Computed values

Ag3SnTe4 (I-42m), (101) surface by r²SCAN+rVV10 => surface energy σ 0.4 J/m²
triclinic Nb48FeSi15(010) surface (#1) by r2SCAN => surface energy σ 2.5 J/m²